Calculated properties

Calculations on the reaction [CH3O]* + Mo(cht)(CO)3 → [CH3O]Mo(cht)(CO)2* + CO (Mo(cht)(CO)3 = tricarbonyl(cycloheptatriene)molybdenum) at a full inhibitor layer of trimethoxy(propyl)silane (bound by Si(nPr)(OMe)3 → SiC5H13O2* + CH3O*; 1.7 per nm²), less one molecule per cell, on bare TiN(100) slab (1.78 nm² cell, gas at 10 Pa) with transition-state theory on r²SCAN+rVV10 (remark: not checked against measurements; a spectator ligand has slipped on or left its metal; the separated products may be too high; with estimated vibrations) yield an Arrhenius activation energy for desorption of the gaseous product at 250 °C of 1.05 eV, a log₁₀ of the Arrhenius prefactor for desorption of the gaseous reaction product, in s⁻¹, at 250 °C of 16.9 and a decadic logarithm of the rate constant for release of the gaseous product from the surface in s⁻¹ at 250 °C of 6.8. Calculations on the reaction [C4H9S]* + AlCl3 → Cl* + [C4H9S]AlCl2 at a full inhibitor layer of butanethiol (bound by BuSH → C4H9S* + ½ H2; 5.9 per nm²) on bare Mo(110) (1.54 nm² cell) with optB88-vdW//r²SCAN+rVV10 (remark: not checked against measurements) yield a reaction energy including product desorption, relative to the separated reactants of 1.93 eV. With transition-state theory on r²SCAN+rVV10, we obtain for the reaction Ru(acac)3 → C15H20O6Ru* + H* (by C-H scission; Ru(acac)3 = tris(acetylacetonato)ruthenium) at a full inhibitor layer of aniline (bound by aniline → C6H6N* + ½ H2; 1.9 per nm²) on clean Ru(0001) (1.57 nm² cell, gas at 10 Pa) (remark: not checked against measurements; assumes that the H is carried off; from a constrained structure, not a true saddle; the top may be a constrained point on the way into the layer; with estimated vibrations) a log10 of the net rate per site in s⁻¹ at 150 °C, ignoring competing reactions of 2.4, a log10 of the net rate per site in s⁻¹ at 250 °C, ignoring competing reactions of 1.3 and a log10 of the net rate per site in s⁻¹ at 350 °C, ignoring competing reactions of 0.5. Calculations on the reaction O-H* + HfCp(OMe)3 → O-Hf(OMe)3* + CpH (HfCp(OMe)3 = (cyclopentadienyl)trimethoxohafnium) at a full inhibitor layer of (dimethylamino)trimethylsilane (bound by SiMe3(NMe2) + H* → SiC3H9* + C2H7N; 2.5 per nm²) on a-HfO₂ slab with 6.7 surface OH per nm² (1.19 nm² cell) with r²SCAN+rVV10 (remark: one patch of a glass that a learned potential made) yield a net Bader charge of the reacting O atom at the TS of -1.33 e, a net Bader charge of the reacting H atom at the TS of 0.33 e, a net Bader charge of the reacting Hf atom at the TS of 2.58 e and a net Bader charge of the reacting C atom at the TS of -0.26 e. Calculations on bis(acetylacetonato)dioxomolybdenum adsorbed on a full inhibitor layer of (dimethylamino)trimethylsilane (bound by SiMe3(NMe2) → SiC5H14N* + ½ H2; 2.0 per nm²) on clean W(110) (1.48 nm² cell) with r²SCAN+rVV10 (remark: not checked against measurements; the inhibitors move aside, over an unknown barrier) yield an adsorption energy for molecular (undissociated) adsorption, negative if favourable of -2.66 eV. Calculations on the reaction O-H* + AlH3(NMe3) → O-AlH2(NMe3)* + H2 (AlH3(NMe3) = trihydrido(trimethylamine)aluminium) at a full inhibitor layer of (dimethylamino)trimethylsilane (bound by SiMe3(NMe2) + H* → SiC3H9* + C2H7N; 0.7 per nm²) on methylated amorphous SiO₂ as a model for SiOCH, with 2.8 Si–CH₃ nm⁻² and 1.4 OH nm⁻² (1.45 nm² cell, gas at 10 Pa) with transition-state theory on ωB97M-V//r²SCAN+rVV10 (remark: not checked against measurements; one patch of a glass that a learned potential made; the slab may have a lower form; with estimated vibrations) yield a log10 of the net rate per site in s⁻¹ at 150 °C, ignoring competing reactions of -12.0, a log10 of the net rate per site in s⁻¹ at 250 °C, ignoring competing reactions of -9.8 and a log10 of the net rate per site in s⁻¹ at 350 °C, ignoring competing reactions of -8.3. With r²SCAN+rVV10, we obtain for the reaction O-H* + Ru(tmm)(CO)3 → O-Ru(CO)3(tmm·H)* (Ru(tmm)(CO)3 = tricarbonyl(trimethylenemethane)ruthenium) at a full inhibitor layer of 3-hexyne (bound by hexyne + H* → C6H11*; 2.8 per nm²), less one molecule per cell, on OH-covered wurtzite CoO(0001) (5.7 bridging OH/nm²) as a model for the native oxide on Co (1.40 nm² cell) (remark: not checked against measurements) a ΔETS (vs. separated reactants) of 0.61 eV, a ΔE‡ (from the adsorbed state) of 1.31 eV, an inhibitor-induced shift in transition-state energy (inhibited minus uninhibited surface, each at its best site) of 0.41 eV and a reaction energy to the adsorbed products, relative to the separated reactants of 0.11 eV. With HSE06-D3(BJ)//r²SCAN+rVV10, we obtain for the reaction Ru(EtCp)* + H2 → RuH(EtCp)* + H* (with that H on an atom that held the fragment) on hydroxylated monoclinic ZrO2(-111), with 4.5 bridging OH per nm², carrying the product of O-H* + Ru(EtCp)(NC4H4) → O-Ru(EtCp)* + pyrrole (1.33 nm² cell) (remark: not checked against measurements; a barrierless path may exist; the precursor's own reaction is doubtful) a ΔETS (vs. separated reactants) of 0.35 eV. Calculations on the reaction MoOCl4 → MoOCl3* + Cl* on bare cubic TaN(100), distorted (1.54 nm² cell, gas at 10 Pa) with transition-state theory on rev-vdW-DF2//r²SCAN+rVV10 (remark: this method missed its lab check on sticking probabilities; a bond of the adsorbed molecule is much longer than in the gas; a structure isn't fully relaxed; its electronic state is in doubt; other bonds change too; the ideal slab's distortion is peculiar to this cell) yield an Ea(from adsorbed state, 250 °C) in the Arrhenius rate law of 0.43 eV and a log10 k_fwd (k_fwd in s⁻¹, adsorbed reactant) at 250 °C of 8.6. Calculations on the reaction Ir(MeCp)(chd) → Ir(chd)* + MeCp* (Ir(MeCp)(chd) = (1,3-cyclohexadiene)(methylcyclopentadienyl)iridium) on clean Cu(111) (0.88 nm² cell) with optB88-vdW//r²SCAN+rVV10 (remark: not checked against measurements) yield an energy change from isolated reactants to adsorbed products, surface annealed of -1.16 eV. With rev-vdW-DF2//r²SCAN+rVV10, we obtain for the reaction N-H* + Ru(tmm)(CO)3 → N-Ru(CO)3(tmm·H)* (Ru(tmm)(CO)3 = tricarbonyl(trimethylenemethane)ruthenium) at a full inhibitor layer of phenol (bound by phenol → C6H5O* + H*; 1.7 per nm²) on a-Si₃N₄ with an areal density of 4.3 per nm² for NH₂ and 4.3 per nm² for NH (1.16 nm² cell) (remark: not checked against measurements; its edge-sharing tetrahedra may be unusually reactive; one patch of a glass that a learned potential made; the slab has a lower form) a reaction energy to the adsorbed products, relative to the separated reactants of 0.38 eV. Calculations on the reaction Ru(EtCp)* + H2 → RuH* + EtCpH on amorphous WO3 with 4.1 OH per nm² (a model of tungsten's native oxide), carrying the product of O-H* + Ru(EtCp)(NC4H4) → O-Ru(EtCp)* + pyrrole (1.46 nm² cell) with r²SCAN+rVV10 (remark: not checked against measurements; a lower path may exist; includes a rearrangement of the surface; one patch of a glass that a learned potential made; the reference surface relaxed to a lower form) yield a ΔE‡ (from the adsorbed state) of 1.42 eV. Calculations on the reaction Mo(CO)6 → Mo(CO)5* + CO at a full inhibitor layer of octylphosphonic acid (bound by OctPO3H2 → OctPO3H2*; 4.5 per nm²), less one molecule per cell, on a-Al₂O₃ slab with 7.2 surface OH per nm² (1.11 nm² cell, gas at 10 Pa) with transition-state theory on ωB97M-V//r²SCAN+rVV10 (remark: not checked against measurements; a higher saddle may lie on the way; an unconfirmed saddle; one patch of a glass that a learned potential made; the reference layer relaxed to a lower form; the slab has a lower form; with estimated vibrations) yield a log10 k_fwd (k_fwd in s⁻¹, adsorbed reactant) at 250 °C of -8.8. With transition-state theory on optB88-vdW//r²SCAN+rVV10, we obtain for the reaction N-H* + RuO4 → N-RuO3(OH)* on (NH₂ + H)/Si(100)-(2×1) (1 NH₂ and 1 H per dimer, all NH₂ on the same side of the row) (1.18 nm² cell, gas at 10 Pa) (remark: r2SCAN+rVV10 missed its lab check on sticking probabilities; a lower, reacted state exists; an electron probably moves on adsorption; with estimated vibrations) a log10 k_fwd (k_fwd in s⁻¹, adsorbed reactant) at 250 °C of 2.5. With HSE06-D3(BJ)//r²SCAN+rVV10, we obtain for bis(ethylcyclopentadienyl)ruthenium adsorbed on a full inhibitor layer of aniline (bound by aniline + OH* → C6H6N* + H2O; 3.3 per nm²), less one molecule per cell, on hydroxylated hexagonal La₂O₃(0001) (10.0 OH/nm²) (1.20 nm² cell) (remark: not checked against measurements; the slab has a lower form; the surface has many forms, and lower ones may exist) an adsorption energy for molecular (undissociated) adsorption, negative if favourable of -1.06 eV.